First-principles data

[r²SCAN+SOC] Sc4Au3Ge [R-3m], neutral Au vacancy (next to 6 Au and 8 Sc), 32-atom cell, from the pure elements (remark: doubtful: it includes the strain energy of another functional's geometry): formation energy = 2.09 eV
[r²SCAN] P1 Si1, neutral v_{P} in a sheet, 64-atom cell, P-rich growth conditions (remark: doubtful): formation energy = 3.17 eV
[WC] L12 Ni3Ge(311) [Pm-3m, No. 221], t_film = 4.3 Å (remark: doubtful: it includes the strain energy of another functional's geometry): surface energy = 2.45 J/m2
[PBEsol] Sc-Ag-Ga compound ScAgGa [P63/mmc, No. 194], (11-20)-oriented surface, t_film = 8.9 Å: work function = 4.26 eV
[HSE06] CaLa2HfO6 [R3], Sb substituting for Hf, 1 in 4: calculated widest gap near the Fermi level = 2.871 eV, calculated gap between filled and empty levels = 1.205 eV, net spin moment of the cell = 1 μB, largest spin moment on one atom = 0.192 μB
[HSE12s] Ca-Cu-Al compound CaCu2Al [R3m, No. 160]: density of states within about 0.2 eV of the Fermi level = 0.397 states/eV per atom, mean Fermi velocity = 7.437 10⁵ m/s
[HSE06] Ag1 As1 S1 [Pnma, No. 62], Se_{As}, substituted fraction x = 1/8 (remark: doubtful): substitution energy = 0.91 eV
[r²SCAN] ordered HfS0.8Se1.2 [P-1, No. 2], Te_{S} (site 2 of 2), substituted fraction x = 1/8 (remark: doubtful: it includes the strain energy of another functional's geometry): substitution energy = 1.36 eV
[HISS+SOC] Al2BAs3 [Imm2], (010) surface, 11.4 Å film: ionization potential = 5.26 eV
[PBEsol] Mg-Pt-Au compound Mg3PtAu2 [P4/mmm, No. 123]: volume = 16.6 Å³/atom
[HSE06] Cu2 Ge1 S1 Se2(100) [Cmc21, No. 36], t_film = 5.8 Å: calculated smallest direct gap = 2.080 eV
[PBEsol] Zr2In [C2/m], (001) surface, 13.8 Å film: work function = 3.80 eV